Task: estimate the r²SCAN+rVV10//rev-vdW-DF2 result for adsorbed H on Cl-precovered (1.9 nm⁻²) Ni-terminated δ-Ni2Si(100) (cell axes ordered b < a < c) (supercell area of 1.05 nm²) (remark: the same calculation in rev-vdW-DF2 missed its lab check on clean surfaces).
Answer: formation energy (against H2(g)) -0.29 eV and change in adsorption energy from the clean surface (positive if weaker) 0.05 eV

Task: estimate the r²SCAN on r²SCAN+rVV10 geometries result for an O atom (in Cl3HMoO2; bonded to H, O and Mo; donating an H bond to O) of the adsorbed product of the step O-MoCl4* + H2O2 → O-MoCl3(OOH)* + HCl (earlier: MoCl5 binds at O-H and loses Cl as HCl) on α-cristobalite SiO2(101) surface with 4.9 single silanol groups per nm² (adsorbed at a surface density of 0.61 × 10¹⁴ per cm²) (remark: the product may have lower forms).
Answer: Bader charge of O (ground state) -0.64 e